Calculated properties

crystal  space group  system  method  remark  total magnetization of the cell [Bohr magnetons]  maximum atom-resolved spin moment [Bohr magnetons]
GeSi₂  P3̄m1, #164  Bi_{Ge} center, +1% biaxial strain in the (0001) plane (cubic {111}), 1 in 8 substituted  HSE06  doubtful  0.500  0.007